tetragonal Co1 Rh2 Sn1 [I4/mmm], (100)-oriented surface, 6.0 Å thick film | PBEsol | mean distance to the closest neighbouring atom: 2.612 Å | slab thickness between the outermost nuclei: 4.448 Å | minimum nearest-neighbour distance: 2.572 Å
trigonal Au1 Cu1 Pd2 Sn4 [P-3m1], (11-20)-oriented surface, 10.3 Å thick film | r2SCAN | mean distance to the closest neighbouring atom: 2.668 Å | slab thickness between the outermost nuclei: 8.383 Å | minimum nearest-neighbour distance: 2.619 Å
rhombohedral Ni4 Zn1 [R-3m], (10-11)-oriented surface, 8.6 Å thick film | r2SCAN | mean distance to the closest neighbouring atom: 2.401 Å | slab thickness between the outermost nuclei: 7.562 Å | minimum nearest-neighbour distance: 2.359 Å
tetragonal C2 Si1 Ti1 [P-4m2], (100)-oriented surface, 7.9 Å thick film | r2SCAN | mean distance to the closest neighbouring atom: 1.897 Å | slab thickness between the outermost nuclei: 6.529 Å | minimum nearest-neighbour distance: 1.808 Å
As1 Ba1 Ca1 F1, (101)-oriented slab, thickness ≈ 8 Å, indices referred to the ordered cell, Cd substituted for the outermost Ca | PBEsol | mean distance to the closest neighbouring atom: 2.656 Å | distance between the outermost atomic planes: 7.483 Å | nearest-neighbor distance between a substituted site and the rest of the film: 2.722 Å
triclinic Cu2 La1 Ni1 [P-1], (001)-oriented surface, 6.0 Å thick film | r2SCAN | mean distance to the closest neighbouring atom: 2.525 Å | slab thickness between the outermost nuclei: 4.048 Å | minimum nearest-neighbour distance: 2.409 Å
monoclinic Fe1 Ta1 Te3 [P2₁/m], atomically thin sheet, 2 layers thick | rev-vdW-DF2 | mean distance to the closest neighbouring atom: 2.669 Å | distance between the outermost atomic planes: 11.65 Å | average layer spacing d_avg: 7.074 Å
orthorhombic Ca3 Cu2 O5 [Immm], (010)-oriented surface, 7.6 Å thick film | r2SCAN | mean distance to the closest neighbouring atom: 2.024 Å | slab thickness between the outermost nuclei: 6.046 Å | minimum nearest-neighbour distance: 1.854 Å
BaFeN3 [C2/m], (010) surface, 6.6 Å film | r2SCAN | mean distance to the closest neighbouring atom: 1.704 Å | slab thickness between the outermost nuclei: 4.638 Å | minimum nearest-neighbour distance: 1.167 Å
hexagonal Ga1 Ni1 Ti1 [P-62m], (10-10)-oriented surface, 17.4 Å thick film | r2SCAN | mean distance to the closest neighbouring atom: 2.467 Å | slab thickness between the outermost nuclei: 15.93 Å | minimum nearest-neighbour distance: 2.403 Å
NdCo2P2 [I4/mmm], (101) surface, 3.5 Å film | PBEsol | mean distance to the closest neighbouring atom: 2.260 Å | slab thickness between the outermost nuclei: 2.572 Å | minimum nearest-neighbour distance: 2.131 Å
MgV2O6 [C2/c], (001) surface, 10.8 Å film | r2SCAN | mean distance to the closest neighbouring atom: 1.706 Å | slab thickness between the outermost nuclei: 10.96 Å | minimum nearest-neighbour distance: 1.577 Å